Simulation summary

PBEsol+DMFT run on Fe4Ir (space group I4/m), (110) surface, 4.6 Å film finished: largest lasting moment of a d shell in the paramagnet = 2.704 μB, largest instantaneous moment of a d shell = 2.874 μB
PBEsol+DMFT run on ErFe2Si2 (space group #139), neutral vacancy on the erbium sublattice, 25-atom cell finished: largest lasting moment of a d shell in the paramagnet = 0.501 μB, largest instantaneous moment of a d shell = 1.758 μB